First-principles data

An O atom (bonded to 3 In and 1 Ga; 2.68 Å from the defect) at an O vacancy holding one H (charge -1; as H on metal; the missing O was bonded to 3 In; nearest metals In at 1.9 Å, In at 2.0 Å, In at 2.4 Å, In at 3.0 Å and Ga at 3.5 Å) in amorphous phase of In-Ga-Zn-O with 3:2:1 cation stoichiometry was studied in DFT (r2SCAN) (remark: not checked against measurements; a learned potential made the glass; metals trap two of the electrons, and in HSE06 such forms are almost never as stable as charge +1; without the cell's charged background, about 0.2 eV higher per unit of positive charge; with the core hole its sign may differ), where its initial-state oxygen 1s core-electron binding energy minus its mean value in the film without defects equals -0.24 eV and its initial-state ΔBE(O 1s) vs. the same atom without the defect equals -0.34 eV.